Calculated properties

r²SCAN predicts that Ag2BaAs2 in P4/mmm has a bulk modulus of 60 GPa.
r²SCAN+rVV10 predicts that C7H8ClNO2 in P21/c has a hole mass (along b) of 4.9 m_e, a hole mass (at 2° from the normal to the ab plane) of 11 m_e and a hole mass (at 2° from a) of 16 m_e.
r²SCAN predicts that IrZnAgF6 in P-31c has a mean Bader basin volume (Ag) of 20.3 Å³, a mean Bader basin volume (Zn) of 8.9 Å³, a mean Bader basin volume (Ir) of 14.5 Å³ and a mean Bader basin volume (F) of 14.0 Å³.
r²SCAN+rVV10 predicts that C7H5F2NO in P2_1 has a bulk over shear modulus of 1.94, a longitudinal sound speed of 3.76 km/s, a transverse sound speed of 2.07 km/s, a mean sound speed of 2.31 km/s, a Debye temperature of 324 K and a minimum lattice thermal conductivity of 0.97 W/(m K).